First-principles data

gas-phase dissociation TiF4(OH2)⁺ (in loosely held pieces) → TiF3(OH2)⁺ + F / ωB97M-V//ωB97X-D3(BJ) (remark: not checked against measurements; DFT may falsely share the charge between the ion's pieces) / 0 K dissociation energy: 1.13 eV
Si3N4 on polar-face Al0.25Ga0.75N, Si atom (bonded to 1 H at 1.47 Å and 3 N at 1.69 to 1.74 Å; 5.1 Å into the amorphous Si3N4 from the interface at the N face (000-1) of Al0.25Ga0.75N) in a stack / HSE06 (remark: one small model of the interface) / Si IAO charge (ground state): 1.24 e
diamond cubic Si, Cl(i) defect, net spin 0 μB at charge +1 and 1 μB at charge 0 / HISS + one-dimensional multiphonon theory with HSE06 coupling (remark: depends on the cell's size; from an extrapolated curve; near or past the s-wave limit, so it only shows fast capture; depends on where the coupling is taken; such values missed their lab check badly, and real capture can be far faster) / electron capture cross section by direct multiphonon emission at room temperature for the defect in charge state +1: 2.8e-13 cm²
Si in place of Al at the Σ = 7 (321) symmetric tilt grain boundary (tilt axis [-111]) in CsCl-type NiAl, one solute atom per 0.92 nm² / r²SCAN (remark: not checked against measurements) / Δ(2γ_int) per solute atom in the Rice-Wang model, solute in the as-cleaved position (negative = embrittling): 0.19 eV / solute-induced change in work of separation, without solute migration to a more stable surface site: 0.03 J/m2 / E_seg^FS (substitutional in bulk NiAl → as-cleaved surface site, negative = bound): -0.35 eV
clean (0001) facet of Ru, reaction HfCpCl3 → C5H4Cl3Hf* + H* (by C-H scission; HfCpCl3 = trichloro(cyclopentadienyl)hafnium), 1.01 nm² cell / r²SCAN+rVV10 / QTAIM charge of the reacting Ru atom at the transition state: 0.10 e / QTAIM charge of the reacting C atom at the transition state: -0.32 e / QTAIM charge of the reacting H atom at the transition state: -0.03 e
InGaZnO4 (amorphous, low density, 4.75 g/cm³), In atom (bonded to 5 O; to 6 O without the defect; 2.56 Å from the defect) at an O vacancy (charge +2; the missing O was bonded to 3 In and 1 Ga; nearest metals In at 2.4 Å, In at 2.6 Å, Ga at 2.7 Å, In at 3.0 Å and Zn at 3.6 Å) / HSE06 on r²SCAN geometries (remark: such values missed their lab check, which had only other elements; a learned potential made the glass; the structure isn't a minimum in HSE06; includes a lasting rearrangement of the glass) / ¹¹⁵In NMR quadrupolar coupling parameter C_Q: 140 MHz
gas-phase dissociative ionization e⁻ + IrCp(PH3) → IrCp⁺ + PH3 + 2 e⁻ / PBE0-D3(BJ)//ωB97X-D3(BJ) (remark: not checked against measurements) / E_th (thermochemical, 0 K): 8.90 eV
MoBr3 adsorbed on Mo(111) / rev-vdW-DF2 (remark: this method missed its lab check; some starts fell apart, so it may be short-lived) / adsorption energy (negative values indicate binding): -7.55 eV / energy of formation from Mo(s), HBr(g) and H2(g): -6.67 eV
t-phase HfO2 (space group P42/nmc) with 6.25 cation% Ce, clamped to the polar phase's (001) plane at -1% biaxial strain, in its own lowest orientation, one quasi-random Hf30Ce2O64 cell / r²SCAN+rVV10 / density: 10.448 g cm⁻³ / effective infrared-active mode frequency: 174 cm⁻¹
dissociative electron attachment to gas-phase C2F5CN yielding F⁻ and CF3CFCN, parent molecule: pentafluoropropionitrile / r²SCAN-D4//ωB97X-D3(BJ) (remark: not checked against measurements) / E_th (thermochemical, 0 K): 1.01 eV
(101) surface of α-cristobalite SiO2 with a single-silanol density of 4.9 nm⁻², C atom (in C9H22N3, which has no bond to the surface; bonded to H, N and 2 C; one of 2 alike) of reacted N,N'-diisopropyl-N'',N''-dimethylguanidine (turned into C9H22N3 (with H from the slab, with no bond to the surface)), coverage 0.61 per nm² / PBEsol ΔSCF on r²SCAN+rVV10 geometries (remark: its lab check passed, but had no case like this; other products may be lower) / C 1s core ionization energy (relative to the vacuum level of the surface with no adsorbate, calibrated using one experimental peak): 292.16 eV
gas-phase ion-pair dissociation e⁻ + HOBr → OH⁺ + Br⁻ + e⁻ / PBE0-D3(BJ)//ωB97X-D3(BJ) (remark: not checked against measurements) / E_th (thermochemical, 0 K): 11.74 eV
fcc Cu Σ13 (320)[001] symmetric tilt GB with Si at the boundary, substituting for Cu, 1.45 solute atoms per nm² / r²SCAN + Landauer transport (remark: this method missed its lab check on pure metals' clean boundaries; may not be converged) / solute-induced increase in specific grain boundary resistance: 0.072 fΩ m² / areal resistance: 0.189 fΩ m² / mean electron reflection probability: 18.1 % / Landauer conductance per unit area: 0.9551 ×10¹⁵ S/m²
amorphous indium gallium zinc oxide with an atomic ratio of In:Ga:Zn = 1:4:1, O atom (bonded to 1 In and 3 Ga; to 1 In and 2 Ga without the defect; 3.01 Å from the defect) at an O vacancy holding one H (charge +1; as H on metal; the missing O was bonded to 3 Ga; nearest metals Ga at 1.8 Å, Ga at 2.3 Å, Ga at 2.8 Å, Ga at 3.0 Å and Ga at 3.1 Å) / r²SCAN (remark: not checked against measurements; a learned potential made the glass; without the cell's charged background, about 0.2 eV higher per unit of positive charge; with the core hole its sign may differ) / initial-state ΔBE(O 1s) vs. the O mean in the defect-free film: -0.20 eV / initial-state oxygen 1s core-electron binding energy minus that of the same atom without the defect: 0.16 eV
wurtzite Al0.75Sc0.25N doped with 16.7% Ga on the cation sites, (0001) film at +2% biaxial strain, one quasi-random Al28Sc12Ga8N48 cell, single domain / r²SCAN+rVV10 (remark: not checked against measurements) / stiffness coefficient C11: 303 GPa / stiffness coefficient C12: 129 GPa / stiffness coefficient C13: 121 GPa / stiffness coefficient C33: 215 GPa / stiffness coefficient C44: 111 GPa
Br–H bond scission of HBr* to Br* + H* over W(110) / harmonic transition-state theory on RPBE//rev-vdW-DF2 (remark: the saddle is mainly another motion than the bond's breaking) / 200 °C forward rate constant, log10(k/s⁻¹): 11.0 / 300 °C forward rate constant, log10(k/s⁻¹): 11.2 / 400 °C forward rate constant, log10(k/s⁻¹): 11.4 / log10(k_rev/s⁻¹) at 300 °C, per site at unit coverages: -8.1 / log10 of the reactive sticking coefficient at 300 °C: -3.5